DFT results

compound, space group, case, method, result
HfTiSe4, I41/amd, "(110) face, film thickness 12.5 Å", DFT-PBEsol, average nearest-neighbour interatomic distance 2.420 angstrom; film thickness (nucleus to nucleus) 12.06 angstrom; smallest interatomic separation 2.317 angstrom
NiAs-type PtSb, -, "(11-20) face, film thickness 6.3 Å", DFT-PBE, average nearest-neighbour interatomic distance 2.688 angstrom; film thickness (nucleus to nucleus) 4.263 angstrom; smallest interatomic separation 2.646 angstrom
TiSe, P63/mmc, "(10-10) face, film thickness 8.7 Å", DFT-PBEsol, average nearest-neighbour interatomic distance 2.483 angstrom; film thickness (nucleus to nucleus) 7.786 angstrom; smallest interatomic separation 2.415 angstrom
CuAu-type LiBi, -, "(110) face, film thickness 18.8 Å", DFT-PBEsol, average nearest-neighbour interatomic distance 3.093 angstrom; film thickness (nucleus to nucleus) 16.28 angstrom; smallest interatomic separation 3.042 angstrom
NaCrSe2, R-3m, "(11-20) face, film thickness 7.4 Å", DFT-PBEsol, average nearest-neighbour interatomic distance 2.547 angstrom; film thickness (nucleus to nucleus) 5.793 angstrom; smallest interatomic separation 2.393 angstrom
TiMo, Cmmm, "(100) face, film thickness 9.4 Å", DFT-PBEsol, average nearest-neighbour interatomic distance 2.585 angstrom; film thickness (nucleus to nucleus) 7.715 angstrom; smallest interatomic separation 2.539 angstrom
Sb4Se3Te3, C2/m, "(010) face, film thickness 8.3 Å", DFT-PBE, average nearest-neighbour interatomic distance 2.691 angstrom; film thickness (nucleus to nucleus) 8.887 angstrom; smallest interatomic separation 2.577 angstrom
NbN, -, "(11-20) film, approximately 9 Å thick, with Ta on the outermost Nb sites", DFT-PBEsol, average nearest-neighbour interatomic distance 2.136 angstrom; out-of-plane distance between the outermost atoms 7.140 angstrom; nearest-neighbour separation between a substitutional atom and the host film 2.032 angstrom